First-principles data

Ta3CrAl2C2 (P3m1) (+1% biaxial strain in the (0001) plane) was studied in SevenNet-l3i5 (machine-learned potential), where its atomic volume equals 14 Å³/atom.